DFT results

amorphous Ga-Sn oxide (Ga:Sn = 1:1) / r2SCAN (remark: a learned potential made the glass; not checked against measurements) / share of Ga atoms with coordination number 4 40 % / share of Ga atoms with coordination number 5 52 % / share of Ga atoms with coordination number 6 7 %